Simulation summary

## octafluorocyclobutane adsorbed on bare Ir(111), coverage 0.98 per nm², intact
r2SCAN+rVV10 results
shortest nonbonded distance from adsorbate F to surface Ir: 3.14 Å
largest change in C-F bond length on adsorption: 0.010 Å